Calculated properties

At the B3LYP-D4/C-PCM level, the third transition state in the aqueous cleavage of the Ge-O bond of Ge(OH)3-OGe(OH)3 (a cluster model of GeO2) by HF2⁻ (6 further explicit waters, etchant at 1 mol/L, associative path; at this point: Ge-O breaks) (remark: the vibrations don't confirm a saddle) shows a Ge-O distance (bond to the leaving group) of 2.634 Å and a magnitude of the imaginary frequency of 17 cm-1.

According to B3LYP-D4/C-PCM, the second intermediate in the aqueous cleavage of the Ge-O bond of Ge(OH)F2-OSiH3 (a cluster model of SiGe's oxide) by HF with H3O⁺ (3 further explicit waters, etchant at 1 mol/L, its parts already together, associative path; at this point: adduct) has a Ge-O distance (bond to the leaving group) of 1.844 Å.

According to B3LYP-D4/C-PCM, INT3 of Ge-O bond cleavage in the Ge(OH)3-OGe(OH)3 cluster model of GeO2 by H3PO4 in aqueous solution (1 further explicit water, etchant at 1 mol/L, associative path; at this point: adduct) has a Ge-O distance (bond to the leaving group) of 2.149 Å.

At the B3LYP-D4/C-PCM level, the second transition state in the aqueous cleavage of the Ge-O bond of Ge(OH)3-OSiH3 (a cluster model of SiGe's oxide) by HF (2 further explicit waters, etchant at 1 mol/L, associative path; at this point: H transfer) shows a Ge-O distance (bond to the leaving group) of 1.944 Å and a magnitude of the imaginary frequency of 510 cm-1.

At the B3LYP-D4/C-PCM level, the first intermediate in the aqueous cleavage of the Ge-O bond of Ge(OH)3-OGe(OH)3 (a cluster model of GeO2) by acid hydrolysis with H3O⁺ (6 further explicit waters, etchant at 1 mol/L, associative path; at this point: adduct) shows a Ge-O distance (bond to the leaving group) of 1.781 Å.

At the B3LYP-D4/C-PCM level, TS2 for Ge–O bond cleavage in Ge(OH)3-OGe(OH)3 (GeO2 cluster model) by aqueous OH⁻ (2 further explicit waters, etchant at 1 mol/L, associative path; at this point: Ge-O breaks) shows a Ge-O distance (bond to the leaving group) of 2.529 Å and a magnitude of the imaginary frequency of 89 cm-1.

According to B3LYP-D4/C-PCM, the third transition state in the aqueous cleavage of the Ge-O bond of Ge(OH)F2-OSiH3 (a cluster model of SiGe's oxide) by HF2⁻ (3 further explicit waters, etchant at 1 mol/L, associative path; at this point: H transfer) has a Ge-O distance (bond to the leaving group) of 1.971 Å and a magnitude of the imaginary frequency of 476 cm-1.

At the B3LYP-D4/C-PCM level, the first transition state in the aqueous cleavage of the Ge-O bond of Ge(OH)3-OGe(OH)3 (a cluster model of GeO2) by HF2⁻ (2 further explicit waters, etchant at 1 mol/L, associative path; at this point: Ge-F forms and H transfer) shows a Ge-O distance (bond to the leaving group) of 1.780 Å, a magnitude of the imaginary frequency of 98 cm-1, a Ge-F distance (forming bond) of 2.267 Å and an angle between the forming bond and the bond to the leaving group of 85 degrees.

At the B3LYP-D4/C-PCM level, the second transition state in the aqueous cleavage of the Ge-O bond of Ge(OH)3-OSiH3 (a cluster model of SiGe's oxide) by H3PO4 (4 further explicit waters, etchant at 1 mol/L, associative path; at this point: H transfer) shows a Ge-O distance (bond to the leaving group) of 2.044 Å and a magnitude of the imaginary frequency of 393 cm-1.